Simulation summary

Cs2K2V3F10 (C2/m) by r2SCAN+U -> largest site-resolved magnetic moment 2.20 Bohr magnetons, spontaneous magnetization 0.00 T, energy change from FM to the most stable non-FM ordering -87 meV per magnetic atom
KAgFeSe2 (I-4m2) by r²SCAN -> largest site-resolved magnetic moment 3.35 Bohr magnetons, spontaneous magnetization 0.00 T, energy change from FM to the most stable non-FM ordering -10 meV per magnetic atom
PaRh3B (Pm-3m) by r²SCAN -> largest site-resolved magnetic moment 0.68 Bohr magnetons, spontaneous magnetization 0.14 T, magnitude of the spin polarisation P at the Fermi energy 89 %, energy change from FM to the most stable non-FM ordering 20.6 meV per magnetic atom
La2CuCoO6 (R-3) by r²SCAN -> largest site-resolved magnetic moment 0.82 Bohr magnetons, spontaneous magnetization 0.20 T, energy change from FM to the most stable non-FM ordering 48 meV per magnetic atom
BaVS3 (Cmmm) by PBE -> largest site-resolved magnetic moment 0.85 Bohr magnetons, spontaneous magnetization 0.00 T, magnitude of the spin polarisation P at the Fermi energy 0.0 %, energy change from FM to the most stable non-FM ordering -13 meV per magnetic atom
BaLaCoPdO6 (R-3) by r2SCAN+U (remark: the magnetic order is undecided) -> largest site-resolved magnetic moment 2.95 Bohr magnetons, spontaneous magnetization 0.18 T, energy change from FM to the most stable non-FM ordering 0.2 meV per magnetic atom
CsRe(PO4)2 (P-3) by r²SCAN -> largest site-resolved magnetic moment 0.93 Bohr magnetons, spontaneous magnetization 0.00 T, energy change from FM to the most stable non-FM ordering -1 meV per magnetic atom
FeF3 (Cmmm) by r2SCAN+U -> largest site-resolved magnetic moment 4.07 Bohr magnetons, spontaneous magnetization 0.00 T, energy change from FM to the most stable non-FM ordering -119 meV per magnetic atom [experimental value: FeF3 (R-3c): saturation magnetisation = 0.004 T (300 K); FeF3 (pyrochlore, Fd-3m): ordered moment = 3.32 μB (for Fe, neutron diffraction)]
FeCo3B4 (Pmm2) by r²SCAN -> largest site-resolved magnetic moment 1.35 Bohr magnetons, spontaneous magnetization 0.04 T, magnitude of the spin polarisation P at the Fermi energy 20 %
LiCrVF6 (P-31c) by PBE -> largest site-resolved magnetic moment 2.82 Bohr magnetons, spontaneous magnetization 0.70 T, energy change from FM to the most stable non-FM ordering 33 meV per magnetic atom
Ag2CuF6 (P21/c) by r²SCAN -> largest site-resolved magnetic moment 0.81 Bohr magnetons, spontaneous magnetization 0.00 T, energy change from FM to the most stable non-FM ordering -15 meV per magnetic atom
Li3OsO4 (P21/c) by r²SCAN -> largest site-resolved magnetic moment 1.19 Bohr magnetons, spontaneous magnetization 0.00 T, energy change from FM to the most stable non-FM ordering -159 meV per magnetic atom
1T-Li2MnO2 by r2SCAN+rVV10 -> largest site-resolved magnetic moment 4.21 Bohr magnetons, spontaneous magnetization 0.00 T, energy change from FM to the most stable non-FM ordering -34.7 meV per magnetic atom
MnAl2 (I4/mmm) by r²SCAN -> largest site-resolved magnetic moment 3.00 Bohr magnetons, spontaneous magnetization 0.79 T, magnitude of the spin polarisation P at the Fermi energy 16 %, energy change from FM to the most stable non-FM ordering 84.3 meV per magnetic atom
LiMnBr3 (P6322) by r2SCAN+U+rVV10 -> largest site-resolved magnetic moment 4.56 Bohr magnetons, spontaneous magnetization 0.00 T, energy change from FM to the most stable non-FM ordering -22 meV per magnetic atom
monoclinic MnSb2S4 (C2/m) by r²SCAN -> largest site-resolved magnetic moment 4.34 Bohr magnetons, spontaneous magnetization 0.00 T, energy change from FM to the most stable non-FM ordering -12 meV per magnetic atom
MnO(OH) (Cc) by r2SCAN+U+rVV10 (remark: the magnetic order is undecided) -> largest site-resolved magnetic moment 3.41 Bohr magnetons, energy change from FM to the most stable non-FM ordering -0.4 meV per magnetic atom
GdClF (R3m) by r2SCAN+rVV10 (remark: the magnetic order is undecided) -> largest site-resolved magnetic moment 7.13 Bohr magnetons, spontaneous magnetization 1.52 T, energy change from FM to the most stable non-FM ordering 0.0 meV per magnetic atom
CrAsO4 (Cmcm) by r²SCAN -> largest site-resolved magnetic moment 2.38 Bohr magnetons, spontaneous magnetization 0.00 T, energy change from FM to the most stable non-FM ordering -11 meV per magnetic atom
FeTe (I-4m2) by r²SCAN -> largest site-resolved magnetic moment 3.27 Bohr magnetons, spontaneous magnetization 0.00 T [experimental value: FeTe (P4/nmm): ordered moment = 2 μB (for Fe, approximate, slightly off-stoichiometric)]
Cs2Mn7As4Te2 (Cmm2) by r2SCAN+rVV10 (remark: the magnetic order is undecided) -> largest site-resolved magnetic moment 4.14 Bohr magnetons, spontaneous magnetization 0.15 T
Ca3Fe2O5Br2 (I4mm) by r2SCAN+rVV10 -> largest site-resolved magnetic moment 3.56 Bohr magnetons, spontaneous magnetization 0.00 T, energy change from FM to the most stable non-FM ordering -307 meV per magnetic atom
MgFeF6 (C2) by r2SCAN+U (remark: the magnetic order is undecided) -> largest site-resolved magnetic moment 3.29 Bohr magnetons, spontaneous magnetization 0.00 T, energy change from FM to the most stable non-FM ordering -1 meV per magnetic atom
VTcBr2Cl4 (Cm) by r2SCAN+U+rVV10 -> largest site-resolved magnetic moment 2.12 Bohr magnetons, spontaneous magnetization 0.00 T, energy change from FM to the most stable non-FM ordering -116 meV per magnetic atom